Simulation summary

According to r2SCAN+SOC, a (112̄0)-oriented ordered AlAs₀.₄Sb₀.₆ surface (R3m) (4.2 Å thick) (remark: doubtful: it includes the strain energy of another functional's geometry) has a surface energy of 0.54 J/m2.
At the DFT (PBEsol) level, the (100) surface of CaCo2P2 (P4/nmm) (7.7 Å film) shows a surface energy of 1.37 J/m2.